Q: What does DFT (PBE) give for a two-dimensional (2D) nanosheet of indium monochloride (on the lattice of InBr)?
A: The ionization potential (IP) is 5.48 eV.

Q: What does DFT-LDA give for a two-dimensional (2D) nanosheet of GeBiInSe₄ (remark: doubtful)?
A: The EA is 5.48 eV.

Task: estimate the r2SCAN meta-GGA result for SiSn [P6₃/mmc].
Answer: formation energy per atom 0.50 eV/atom

Q: What does DFT (PBE) give for a sheet of GeSSe?
A: The lowest optical phonon frequency at Γ (imaginary shown as negative) is 127.1 1/cm.

Q: What does GFN1-xTB (tight binding) give for Co₃RuSi₈ [C2/m] (at 20 GPa)?
A: The cell volume per atom is 13.1 Å3/atom.

Q: What does PET-OMAD-S (machine-learned potential) give for α-molybdenum monoboride (-1.6% biaxial strain in the (001) plane)?
A: The strain energy per atom is 8.695 meV/atom and the mean in-plane normal stress in the tension-positive convention is -8.767 GPa.

Task: estimate the PBE0 result for InCr₂LiF₈ [I422] (spins ferromagnetic).
Answer: calculated E_gap 3.50 eV

Q: What does DFT (PBE) give for Sc3InN4 [R-3m]?
A: The electron effective mass m* is 0.44 m_e.